HSE06 gives hexagonal Bi$_{2}$PtCa in P-6m2 an electronic density of states near the Fermi level (within about 0.4 eV) of 0.409 states/eV per atom. LDA predicts that orthorhombic Ga$_{2}$SSe$_{2}$ in Imm2 has an effective mass of electrons of 0.14 m0. LDA predicts that hexagonal MoZr$_{5}$C$_{2}$N$_{4}$ in P-6m2 has an electronic density of states near the Fermi level (within about 0.4 eV) of 0.381 states/eV per atom. r²SCAN predicts that tetragonal ZrTi$_{4}$N$_{4}$ in I4/m ((001) biaxial strain, ε = -3%) has a lattice strain perpendicular to the (001) planes of 2.457 %. HSE06 gives MgRuPb2O6 in C2/m a theoretical band gap of 0.00 eV. r²SCAN+SOC gives tetragonal Zn$_{2}$La$_{2}$PSbO$_{2}$ in P4mm (+3% strain along [100], no Poisson relaxation) an E$_{strained}$ − E$_{unstrained}$ of 8.524 meV/atom and a uniaxial stress σ (positive in tension) of 4.435 GPa. mBEEF predicts that trigonal Sc$_{2}$LaNO$_{2}$ in P-3m1 has an electronic density of states near the Fermi level (within about 0.2 eV) of 0.177 states/eV per atom. MACE-MPA-0 (machine-learned potential) gives tetragonal Al$_{4}$CuRh$_{3}$ in P4/mmm an E$_{form}$ of -0.87 eV/atom. HSE06 gives ZrNbAl4 in F-43m an atomic volume of 16.5 Å^3/atom. PBEsol predicts that monoclinic MoNbTiSi$_{6}$ in P2 (remark: without LO-TO splitting) has a highest Γ-point phonon frequency of 419 cm⁻¹. r²SCAN+rVV10 gives Ta2AgPdAl2 in C2/m an E$_{form}$ of -0.23 eV/atom. r²SCAN predicts that SrMg2ZnGa in I4mm has an atomic volume of 24.1 Å^3/atom. HSE06 predicts that rhombohedral VBaO$_{2}$ in R-3m (remark: not the ground state) has a minimum optical phonon frequency ω$_{min}$ at the Γ point (imaginary modes negative) of 116.5 cm⁻¹. PBEsol predicts that hexagonal Ag$_{2}$Pt$_{3}$Ba in P6/mmm (constrained to the BaPt$_{3}$Cu$_{2}$ lattice) has an electronic density of states near the Fermi level (within about 0.2 eV) of 0.530 states/eV per atom. PET-OMat-S (machine-learned potential) predicts that orthorhombic IrY$_{2}$Si in Amm2 has a bulk modulus of 93 GPa. HISS predicts that TaSi in Cmcm (remark: without LO-TO splitting) has a highest Γ-point phonon frequency of 484 cm⁻¹. HISS predicts that Zr2SnS2Se4 in P3m1 has a theoretical minimum direct energy gap of 2.215 eV. r²SCAN predicts that tetragonal HgNa$_{2}$S$_{2}$ in I4/mmm (remark: doubtful) has a hole effective mass (harmonic mean over directions) of 1.163 m0. PBEsol gives hexagonal Ga$_{2}$CuAgO$_{4}$ in P-6m2 (at a pressure of 3 GPa) an atomic volume of 11.2 Å^3/atom. PBEsol predicts that stannite copper cadmium tin sulphide (+3.6% strain applied along the [100] axis) has a minimum optical phonon frequency ω$_{min}$ at the Γ point (imaginary modes negative) of 56.58 cm⁻¹. rVV10 gives ScIn3Se4Te2 in Cm (remark: without LO-TO splitting) a highest Γ-point phonon frequency of 220 cm⁻¹. PBEsol predicts that SrNi2Si in R-3m has an electronic density of states near the Fermi level (within about 0.2 eV) of 0.616 states/eV per atom, an average v$_{F}$ of 4.826 10⁵ m/s, a Voigt–Reuss–Hill shear modulus of 37.78 GPa, an aggregate Young's modulus Y (VRH) of 98.70 GPa, a C$_{11}$ of 194.8 GPa and a C$_{12}$ of 75.13 GPa. r²SCAN predicts that B5P2As2Sb in R3m has an atomic volume of 13.7 Å^3/atom. HSE06 predicts that monoclinic Mo$_{2}$SiGe$_{3}$ in Cm (remark: doubtful: it includes the strain energy of another functional's geometry) has an E$_{form}$ of -0.26 eV/atom.